Computed values

YRhGeH (P4/nmm), element: H by r2SCAN → binding energy averaged over all H atoms in the crystal 0.73 eV atom⁻¹, ΔV/V_0 on H insertion (V_0 = volume of the H-free host) 2.8 %, energy above competing phases after complete H removal 68 meV per atom